DFT results

r²SCAN+rVV10 gives free-standing wz-AlN(10-10) (bulk space group P6_3mc, thickness of 6 cation layers) (cell: 2×1, cell area: 31 Å², HF uptake: 3 per face per cell) (remark: not checked against measurements) an average Bader charge of surface NH bonded to 3 cations of -1.60 e.